Simulation summary

| crystal | space group | system | functional | remark | result |
|---|---|---|---|---|---|
| elemental ruthenium | No. 194 | Sc_Ru at the (101̄2) CTB | r2SCAN | not checked against measurements; the reference site may not be converged | segregation energy (on the tighter site in the fault plane, negative if bound) 0.087 eV; segregation energy (on the lowest site near the fault, negative if bound) -0.847 eV |
| H in place of one Si atom 0.6 Å below the Co/Si-terminated CoSi(100) surface | - | H sits at the side of the vacancy, whose formation is included | BEEF-vdW on rescaled rev-vdW-DF2 geometries | the same calculation in rev-vdW-DF2 missed its lab check on pure metals | segregation energy (from the like site 4.4 Å deep, negative if this site is favored) -0.29 eV |
| germanium | No. 194 | Ga-on-Ge substitutional defect at the (0001)-plane I3 (T2) SF, in the q = -1 charge state | PBEsol on rescaled r²SCAN geometries (VASP) | not checked against measurements | segregation energy (on the site nearest the fault plane, negative if bound) -0.009 eV; segregation energy (on the lowest site near the fault, negative if bound) -0.011 eV |
| iridium | No. 225 | Rh substituting for Ir at the unstable stacking fault for 1/6[112̄] slip on (111) | RPBE on r²SCAN geometries | not checked against measurements | segregation energy (on the site nearest the fault plane, negative if bound) -0.052 eV |
| BP | F-43m | Ge on B's site at the coherent twin boundary on (111), a rotation twin, charge +1 | PBEsol on rescaled r²SCAN geometries (VASP) | not checked against measurements; uncertain by about 0.005 eV from the potential step across the fault | segregation energy (on the site nearest the fault plane, negative if bound, from the side of the polar fault on which the guest's energy is lower) -0.083 eV |
| GaN | P63mc | Sb on Ga's site at the inversion domain boundary of the type IDB* on (10-10), charge 0 | HSE06 on r²SCAN geometries | not checked against measurements | segregation energy (on the site nearest the fault plane, negative if bound) -0.443 eV |
| wolfram | No. 229 | S_W at the (112) CTB | r2SCAN | not checked against measurements; the reference site may not be converged; a lower structure may be missing | segregation energy (on the site nearest the fault plane, negative if bound) -0.251 eV; segregation energy (on the lowest site near the fault, negative if bound) -0.759 eV |
| cadmium(II) telluride | No. 216 | Te-site Sb at the (111) ISF, in the q = -1 charge state | PBEsol on r²SCAN geometries | not checked against measurements | segregation energy (on the site nearest the fault plane, negative if bound, from the side of the polar fault on which the guest's energy is lower) 0.023 eV; segregation energy (on the lowest site near the fault, negative if bound, from the side of the polar fault on which the guest's energy is lower) 0.006 eV |
| carbon | No. 227 | He interstitial at the (111) ISF, in the q = 0 charge state | PBEsol on rescaled r²SCAN geometries (VASP) | not checked against measurements | segregation energy (on the lowest site in the fault, negative if bound) -1.398 eV |
| Ta(110) with one Ta atom 2.2 Å below the surface replaced by Mn | - | - | BEEF-vdW on rescaled rev-vdW-DF2 geometries | the same calculation in rev-vdW-DF2 missed its lab check on pure metals; a lower magnetic state may have been missed; reference state: a lower magnetic state may have been missed | segregation energy (from the like site 4.6 Å deep, negative if this site is favored) 0.09 eV |
| Cu | Fm-3m | Mn on Cu's site at the top of the slip by 1/2[1-10] on (110) | RPBE on r²SCAN geometries | not checked against measurements | segregation energy (on the site nearest the fault plane, negative if bound) 0.052 eV; segregation energy (on the lowest site near the fault, negative if bound) -0.042 eV |
| elemental rhodium | No. 225 | Al_Rh at the (111) CTB | RPBE on r²SCAN geometries | not checked against measurements | segregation energy (on the site nearest the fault plane, negative if bound) -0.064 eV; segregation energy (on the lowest site near the fault, negative if bound) -0.067 eV |
| nickel monoaluminide | No. 221 | substitutional Mg on the Ni sublattice at an anti-phase boundary on (112), rigid-body shift (1/2)[111̄] | RPBE on r²SCAN geometries | not checked against measurements | segregation energy (on the site nearest the fault plane, negative if bound) -0.897 eV |
| AlN | P63mc | Be on Al's site at the I1 stacking fault on (0001), charge -1 | r2SCAN | not checked against measurements | segregation energy (on the site nearest the fault plane, negative if bound, from the side of the polar fault on which the guest's energy is lower) 0.271 eV; segregation energy (on the lowest site near the fault, negative if bound, from the side of the polar fault on which the guest's energy is lower) 0.005 eV |
| carborundum | No. 216 | Hf_Si at the (111) CTB, rotational twin, charge state 0 | HSE06 on r²SCAN geometries | not checked against measurements | segregation energy (on the site nearest the fault plane, negative if bound) 0.014 eV; segregation energy (on the lowest site near the fault, negative if bound) -0.195 eV |
| gallium(III) antimonide | No. 216 | substitutional Tl on the Ga sublattice at an anti-phase boundary on (110), in the q = 0 charge state | HSE06 on r²SCAN geometries (VASP) | not checked against measurements | segregation energy (on the site nearest the fault plane, negative if bound) -0.067 eV |
| metallic silver | No. 225 | Ag vacancy at the intrinsic stacking fault on (111) | PBEsol on rescaled r²SCAN geometries (VASP) | not checked against measurements | segregation energy (on the site nearest the fault plane, negative if bound) 0.001 eV |
| substitutional Ag at a top-layer Si site of the Si-terminated IrSi(011) surface | - | indexed with b < a < c | RPBE on rescaled rev-vdW-DF2 geometries | the same calculation in rev-vdW-DF2 missed its lab check on pure metals; reference state: a whole plane shifted sideways, so it may depend on the slab's size | segregation energy (from the like site 4.5 Å deep, negative if this site is favored) -1.82 eV |
| osmium | No. 194 | Sn solute atom at an Os lattice site near the I2 SF on (0001) | PBEsol on r²SCAN geometries | not checked against measurements; the reference site may not be converged | segregation energy (on the site nearest the fault plane, negative if bound) -0.940 eV |
| RuAl | Pm-3m | Pt on Al's site at the top of the slip by [001] on (110) | RPBE on r²SCAN geometries | not checked against measurements; the reference site may not be converged; the straight path's top, though a path that relaxes sideways is lower | segregation energy (on the site nearest the fault plane, negative if bound) 0.622 eV; segregation energy (on the lowest site near the fault, negative if bound) -0.180 eV |
| tungsten silicide | No. 139 | Mg replacing W at a stacking fault with (110) fault plane, rigid-body shift (1/4)[11̄1] | r2SCAN | not checked against measurements | segregation energy (on the site nearest the fault plane, negative if bound) 0.060 eV; segregation energy (on the lowest site near the fault, negative if bound) -0.230 eV |
| elemental silicon | No. 227 | Pb_Si at the (111) extrinsic stacking fault, in the q = 0 charge state | r²SCAN (VASP) | not checked against measurements | segregation energy (on the site nearest the fault plane, negative if bound) -0.007 eV; segregation energy (on the lowest site near the fault, negative if bound) -0.076 eV; change in the fault energy per 1% of sites (estimated for a dilute random solution) -1.2 mJ/m² |
| GaAs | F-43m | Se on As's site at the coherent twin boundary on (111), a rotation twin, charge +1 | r²SCAN (VASP) | not checked against measurements; uncertain by about 0.005 eV from the potential step across the fault | segregation energy (on the site nearest the fault plane, negative if bound, from the side of the polar fault on which the guest's energy is lower) -0.025 eV |
| columbium | No. 229 | Os_Nb at the (112) CTB, after a lateral shift from the ideal structure | r2SCAN | not checked against measurements | segregation energy (on the site nearest the fault plane, negative if bound) 0.253 eV; segregation energy (on the lowest site near the fault, negative if bound) 0.093 eV |
| zinc monoxide | No. 186 | Ag_Zn at the inversion domain boundary with the IDB* structure on the (101̄0) plane, in the q = -1 charge state | r2SCAN | not checked against measurements | segregation energy (on the site nearest the fault plane, negative if bound) -0.149 eV |
| indium monoarsenide | No. 216 | In-site Y at the (111) ISF, in the q = 0 charge state | r²SCAN (VASP) | not checked against measurements | segregation energy (on the site nearest the fault plane, negative if bound) -0.109 eV; change in the fault energy per 1% of sites (of the In sites, estimated for a dilute random solution) -2.0 mJ/m² |
| indium monophosphide | No. 216 | substitutional As on the P sublattice at an anti-phase boundary on (110), with an in-plane translation away from the ideal structure, q = 0 | PBEsol on r²SCAN geometries | not checked against measurements; the reference site may not be converged | segregation energy (on the site nearest the fault plane, negative if bound) 0.033 eV; segregation energy (on the lowest site near the fault, negative if bound) 0.016 eV |
| rhenium | No. 194 | S solute atom at an Re lattice site near the I2 SF on (0001) | r2SCAN | not checked against measurements; the reference site may not be converged; a lower structure may be missing | segregation energy (on the site nearest the fault plane, negative if bound) 0.310 eV; segregation energy (on the lowest site near the fault, negative if bound) -0.057 eV |
| zinc monoselenide | No. 216 | As_Se at the (111) CTB, rotational twin, charge state -1 | r2SCAN | not checked against measurements | segregation energy (on the site nearest the fault plane, negative if bound, from the side of the polar fault on which the guest's energy is lower) 0.019 eV; segregation energy (on the lowest site near the fault, negative if bound, from the side of the polar fault on which the guest's energy is lower) 0.006 eV |
| titanium disilicide | No. 70 | Sn replacing Si at a stacking fault with (001) fault plane, 1/4[110] shift, indexed in the cell with c > a > b | r2SCAN | not checked against measurements | segregation energy (on the site nearest the fault plane, negative if bound) -0.107 eV |
| substitutional C on one Si site 1.5 Å below the Si-terminated CoSi₂(111) surface | - | - | r²SCAN+rVV10 on rescaled rev-vdW-DF2 geometries | the same calculation in rev-vdW-DF2 missed its lab check on pure metals; the thin clean slab is slightly more stable with its upper planes slid; a whole plane shifted sideways, so it may depend on the slab's size; reference state: a whole plane shifted sideways, so it may depend on the slab's size | segregation energy (from the like site 6.1 Å deep, negative if this site is favored) -0.10 eV |
| scandium trialuminide | No. 221 | substitutional Nb on the Sc sublattice at an anti-phase boundary on (111), rigid-body shift (1/2)[11̄0] | PBEsol on rescaled r²SCAN geometries (VASP) | not checked against measurements; the reference site may not be converged | segregation energy (on the site nearest the fault plane, negative if bound) -0.402 eV |